First-principles data

* Sr2AuSb (Fm-3m): GGA-PBE mass per unit volume 6.61 g/cm³, energy relative to competing phases -18 meV atom⁻¹, cohesive energy per atom 3.18 eV/atom
* orthorhombic barium nickel titanium sulfide BaNiTiS3 (Cmcm): the learned potential PET-OMATPES, at its own relaxed structure and not DFT's V0 (MLIP-relaxed structure) 19.43 Å^3/atom, MLIP formation energy (MLIP-relaxed structures) -1.623 eV/atom, MLIP energy above competing phases (MLIP-relaxed structures) 22 meV atom⁻¹
* rhombohedral MgPt(OH)6 (R3): r²SCAN+D3 calculated lowest direct bandgap 3.49 eV
* BaScCo4P4 (P4/mmm): r²SCAN mass per unit volume 5.91 g/cm³, energy relative to competing phases 17 meV atom⁻¹, cohesive energy per atom 4.76 eV/atom, electronic DOS g(EF) 0.45 per eV per atom
* orthorhombic strontium diiodide (Pnma): r²SCAN+rVV10 magnetic moment per atom 0.0 μB per atom
* TiCoBe2 (F-43m), no spin: r²SCAN cell volume per atom 11 Å^3/atom
* tetragonal Mg-Pd-Bi compound Mg4Pd3Bi (P4/mmm): GGA-PBE magnetic moment per atom 0.0 μB per atom
* NaAlCrF6 (P42nm): r²SCAN+U (remark: the magnetic order is undecided) magnetic moment per atom 0.4 μB per atom
* K3Mo10O30 (C2/m): r²SCAN+rVV10 magnetic moment per atom 0.0 μB per atom
* elpasolite Cs2NaScBr6 (Fm-3m), temperature: 300: Boltzmann equation in PET-MAD, on a structure that the potential relaxed and DFT didn't phonon ⟨Γ/ω⟩ at room temperature (MLIP, BTE) 16.3 %
* tetragonal trilithium vanadate (I-42m): r²SCAN+D3 magnetic moment per atom 0.0 μB per atom
* Bi2IBr (C2/m): r²SCAN+rVV10 cell volume per atom 37 Å^3/atom
* cubic zirconium tantalum carbide Zr2Ta6C7 (Fm-3m): r²SCAN ΔEf -0.8 eV/atom
* trigonal cesium manganese oxide Cs2Mn5O9 (P-3m1), element: Mn: PBEsol+U+V mean U_LR 7.83 eV, average intersite interaction V with the ligands from linear-response theory 1.32 eV, d-orbital contribution to the valence band maximum from PBEsol+U+V 17 %
* Ag5Ta2Nb3S10 (R3m): r²SCAN+rVV10 cell volume per atom 18 Å^3/atom
* orthorhombic barium gold ruthenium oxide BaAuRuO5 (Imma): r²SCAN ΔEf -1.4 eV/atom
* KNa2BO3 (Pmmn): r²SCAN mass per unit volume 2.58 g/cm³, energy relative to competing phases -20 meV atom⁻¹, cohesive energy per atom 4.68 eV/atom
* HgAuI3 (Cc): HSE calculated bandgap energy 2.5 eV
* Ag2SnSe3 (Cmc21): r²SCAN+rVV10 ΔEf -0.3 eV/atom
* La2Be2MnO7 (P21212): r²SCAN+U ΔEf -3.0 eV/atom
* Ca2LuF7 (Aem2): r²SCAN cell volume per atom 13 Å^3/atom
* tetragonal Ta-V-W-Al compound TaVW4Al2 (P-4m2): r²SCAN shear elastic modulus 130 GPa, modulus of elasticity 329 GPa
* orthorhombic sodium titanium vanadium oxide NaTi2VO6 (Amm2): r²SCAN (remark: the magnetic order is undecided) magnetic moment per atom 0.2 μB per atom
* trigonal Eu2SF2 (P-3m1): r²SCAN ΔEf -3.4 eV/atom